Computed values

Formula & Symmetry & Method & Result \\
\hline
monoclinic NbVSi$_4$ & P2 & r2SCAN meta-GGA & average partial charge on niobium by Bader partitioning 0.86 e; average partial charge on vanadium by Bader partitioning 0.92 e; average partial charge on silicon by Bader partitioning -0.45 e \\
orthorhombic Y$_3$Ni$_4$Sn$_4$ & Immm & r2SCAN meta-GGA & reflectance at 450 nm 37 %; reflectance at 550 nm 39 %; reflectance at 633 nm 52 %; reflectance at 650 nm 52 % \\
monoclinic C$_{10}$H$_{16}$AgF$_6$N$_4$P & C2/c & r²SCAN+rVV10 & mean atomic volume 9.6 Å3/atom \\
FeRh12Pt3 & P4/mmm & r2SCAN meta-GGA & intraband plasma frequency 5.57 eV; root mean square (RMS) electron velocity on the Fermi surface 3.52 ×10⁵ m/s; bulk resistivity × electron mean free path 6.19 ×10⁻¹⁶ Ω m²; minimum plasma frequency 4.71 eV; maximum plasma frequency 5.95 eV; resistivity–mean free path product along the best axis 5.57 ×10⁻¹⁶ Ω m² \\
tetragonal La$_6$Fe$_9$Al$_4$As & I4/mcm & r2SCAN meta-GGA & net magnetic moment μ 0.00 μ_B/atom \\
monoclinic Rh$_4$Si$_3$P & Pm & r2SCAN meta-GGA & partial DOS of Rh 4d states at E$_F$ per eV and Rh atom 0.19; partial DOS of Si 3p states at E$_F$ per eV and Si atom 0.10; partial DOS of P 3p states at E$_F$ per eV and P atom 0.10 \\
triclinic CoSiF$_6$·6H$_2$O & P-1 & r²SCAN+U+rVV10 & net magnetic moment μ 0.12 μ_B/atom \\
ScNi2B4 & Immm & r2SCAN meta-GGA & bulk modulus B 219 GPa \\